DFT results

We ran r²SCAN on tetragonal Zr2N2O (100) in I4/mmm (10.0 Å thick film) and found that its E_vac − E_VBM is 4.80 eV. When the (100) surface of Mg2ZnSSe2 in Cmc21 (18.5 Å film) is calculated with TM, the E_vac − E_VBM is 6.07 eV. We ran r²SCAN on rhombohedral ordered Rb2S0.5Se0.5 (11-20) in R-3m (11.0 Å thick film) and found that its E_vac − E_VBM is 3.37 eV. When trigonal SrAl2Ge2O8 (10-11) in P-3 (11.9 Å thick film) is calculated with GGA-PBEsol, the E_vac − E_VBM is 6.06 eV. When the (11-20) surface of Mg2SeTe in P3m1 (6.6 Å film) is calculated with HISS, the E_vac − E_VBM is 6.62 eV. When the (100) surface of Cs2CdAsH in P21/m (14.5 Å film) is calculated with GGA-PBEsol, the E_vac − E_VBM is 2.27 eV. When hexagonal strontium telluride (10-10) in P6_3/mmc (11.9 Å thick film) is calculated with r²SCAN, the E_vac − E_VBM is 5.37 eV. We ran HSE06+D3 on a sheet of Al2Te5 in C2/m (2 layers) and found that its E_vac − E_VBM is 5.23 eV. We ran r²SCAN on orthorhombic Rb2CdO2 (001) in Pbcn (6.3 Å thick film) and found that its E_vac − E_VBM is 2.15 eV. We ran r²SCAN+D3(BJ)-ATM on the (010) surface of Cd2ZnTe3 in Cc (6.7 Å film) and found that its E_vac − E_VBM is 5.53 eV. We ran MS0 on an ultrathin sheet of monoclinic ordered HfS1.75Se0.25 in Cm (2L) and found that its E_vac − E_VBM is 6.46 eV. When monoclinic AuO (110) in P2_1/c (10.9 Å thick film) is calculated with HSE, the E_vac − E_VBM is 6.94 eV. We ran r²SCAN+rVV10 on orthorhombic calcium metaplumbate (100) (11.8 Å thick film) and found that its E_vac − E_VBM is 6.51 eV. We ran r²SCAN on the (001) surface of SrCuBiS3 in P21/m (8.4 Å film) and found that its E_vac − E_VBM is 4.71 eV. When the (100) surface of Al2BP2As in I-4m2 (7.3 Å film) is calculated with r²SCAN, the E_vac − E_VBM is 5.14 eV. When hexagonal Tl3OAt (10-10) in P6_3/mmc (12.4 Å thick film) is calculated with GGA-PBEsol, the E_vac − E_VBM is 4.92 eV. We ran HSE on orthorhombic W2NiB2 (010) in Immm (4.5 Å thick film) and found that its E_vac − E_VBM is 5.19 eV. When Se incorporated on the S sublattice (site 2 of 3) in a sheet of ordered WS1.5Te0.5 (doped with 16.7% selenium) is calculated with HSE (remark: doubtful), the E_vac − E_VBM is 6.26 eV. When trigonal Ga3As2Sb (10-10) in P31m (6.2 Å thick film) is calculated with LDA, the E_vac − E_VBM is 5.40 eV. We ran vdW-DF2 on the (010) surface of KO3I in P21/m (9.6 Å film) and found that its E_vac − E_VBM is 6.53 eV. We ran HSE on the (10-10) surface of GaAl2P3 in P31m (5.8 Å film) and found that its E_vac − E_VBM is 6.23 eV. We ran GGA-PBEsol on the (100) surface of RbAgI2 in I-4m2 (9.0 Å film) and found that its E_vac − E_VBM is 5.27 eV. When orthorhombic CsRbAuP (010) in Ama2 (19.0 Å thick film) is calculated with HSE, the E_vac − E_VBM is 1.99 eV. We ran HSE12s on tetragonal NaLaTiO4 (100) in P4/nmm (9.4 Å thick film) and found that its E_vac − E_VBM is 5.81 eV. We ran HISS on orthorhombic ordered MgGe0.5Si0.5N2 (010) in Pmn2_1 (11.4 Å thick film) and found that its E_vac − E_VBM is 5.56 eV. When a film, in (11-20) orientation, of FrZnBi (≈9-Å-thick layer) is calculated with BEEF-vdW, the E_vac − E_VBM is 3.60 eV. When S incorporated on the Se sublattice (3-fold site) in a sheet of hafnium triselenide (substitution level 1/48) is calculated with GGA-PBEsol, the E_vac − E_VBM is 5.16 eV. We ran GGA-PBEsol on monoclinic Sc2Ge2Se5 (010) in Cm (5.5 Å thick film) and found that its E_vac − E_VBM is 5.05 eV. We ran HISS on an ultrathin sheet of monoclinic ordered W0.5Mo0.5S0.5Se1.5 in P2_1/m (2L) and found that its E_vac − E_VBM is 5.53 eV. We ran LDA on an ultrathin sheet of monoclinic zirconium trisulfide in P2_1/m (2L) and found that its E_vac − E_VBM is 6.13 eV. We ran rMS-RPBEl on the (11-20) surface of InAlBP3 in P3m1 (9.3 Å film) and found that its E_vac − E_VBM is 5.03 eV. We ran LDA on an ultrathin sheet of monoclinic SnPtO4 in C2/m (2L) and found that its E_vac − E_VBM is 7.71 eV.